DFT results

According to DFT-r2SCAN, W7ReSi4 [#123] has a volume of 15 Å^3/atom.
At the DFT-r2SCAN level, Ba2AuN [#166] shows a volume of 28 Å^3/atom.
At the DFT-r2SCAN level, Bi2Mg3O6 [#12] shows a volume of 18 Å^3/atom.
At the DFT-r2SCAN level, Ag2GeO3 [#57] shows a volume of 15 Å^3/atom.